Simulation summary

LDA predicts that an antiparallel bilayer of MoSe2 on WSe2 midway between AbA BaB and AbA CbC stacking (sites lettered from the bottom, anions in capitals, strained to a common lattice, doped by two symmetric gates, carriers at 300 K, atoms held fixed) (remark: not checked against measurements) has an electronic free energy relative to AbA BaB stacking with 3×10¹³ holes per cm² of 34.82 meV per unit cell, an electronic free energy relative to AbA BaB stacking with 1×10¹³ holes per cm² of 33.64 meV per unit cell, an electronic free energy relative to AbA BaB stacking with 0.3×10¹³ holes per cm² of 33.11 meV per unit cell, an electronic free energy relative to AbA BaB stacking with no carriers of 32.87 meV per unit cell, an electronic free energy relative to AbA BaB stacking with 0.3×10¹³ electrons per cm² of 32.96 meV per unit cell and an electronic free energy relative to AbA BaB stacking with 1×10¹³ electrons per cm² of 33.13 meV per unit cell.